Simulation summary

CrMn<sub>2</sub>Si (#123), neutral chromium vacancy (VCr), 32-atom host supercell
functional: r²SCAN
remark: doubtful
spin polarisation near the Fermi level: -69.36 %
largest spin moment on one atom: 2.037 μB